First-principles data

Formula  Symmetry  System  Theory  Remark  Formation enthalpy [eV]
FePtNi$_2$ intermetallic  No. 139  neutral Vac$_\text{Pt}$ defect, 32-atom supercell, elemental reference states  SOGGA  doubtful: it includes the strain energy of another functional's geometry  2.6
ScAgGa intermetallic  No. 157  neutral Sc$_\text{Ga}$ defect, 27-atom supercell, elemental reference states  PET-MAD-S 1.6 (machine-learned potential)  -  0.4